- Mg3V2O8 (Cmce), substitutional Na impurity at the Mg site (Na_Mg) (site 2 of 2), site fraction 1/6: r2SCAN+D3(BJ) ΔE_sub 4.69 eV
- BaCu2O2 (I41/amd), substitutional Hf impurity at the Cu site (Hf_Cu), site fraction 1/12: vdW-DF2 (remark: doubtful: it includes the strain energy of another functional's geometry) ΔE_sub -0.07 eV